{"formula": "ordered Hg₀.₂Zn₀.₇Cd₀.₁S₀.₄Se₀.₆", "sg": "Cm", "xc": "DFT-r2SCAN", "hole effective mass mh* harmonically averaged over directions [mₑ]": 0.339, "mixing energy relative to HgZn₄S₂Se₃ and HgCd₄S₂Se₃ in the R3m structure [meV atom⁻¹]": 7.603}
{"formula": "RuFeIr₄", "sg": "Pmmm", "case": "(110) slab, 4.4 Å thick layer", "xc": "DFT-PBEsol", "work function [eV]": 5.38}
{"formula": "Hg₂ZnTe₃", "sg": "Cc", "xc": "Stillinger-Weber (force field)", "lowest q = 0 optical phonon frequency ν_opt (minus sign if imaginary) [cm^-1]": 42.42}
{"formula": "InGa4P4As", "sg": "R3m", "xc": "PET-OMat-S+D3(BJ) (machine-learned potential)", "C44 [GPa]": 36.06, "Voigt-Reuss-Hill Poisson ratio ν_VRH": 0.266, "HV (empirical estimate) [GPa]": 6.228, "polycrystalline P-wave velocity [km s⁻¹]": 5.349, "speed of sound (shear waves, polycrystal) [km s⁻¹]": 3.021, "Debye temperature (elastic) [K]": 358.3}
{"formula": "NiAgCu2In8", "sg": "C222", "case": "Li substituting for Cu (next to 8 In and 2 Ni), 1 in 6", "xc": "DFT-r2SCAN", "mean density of states in a window of roughly ±0.4 eV centred on EF [states/eV per atom]": 0.381}
{"formula": "Rb₂GeCl₄Br₂", "sg": "I4/mmm", "xc": "PBEsol0", "theoretical energy of the lowest unoccupied state relative to the highest occupied state [eV]": 3.282}
{"formula": "BaZn₅", "sg": "Cmcm", "case": "Ba-site La (La(Ba)), sublattice concentration 1/4", "xc": "r2SCAN+D3(BJ)-ATM", "mean density of states in a window of roughly ±0.4 eV centred on EF [states/eV per atom]": 0.351}
{"formula": "LiIrGa2", "sg": "Fm-3m", "xc": "rVV10", "mean density of states in a window of roughly ±0.4 eV centred on EF [states/eV per atom]": 0.410}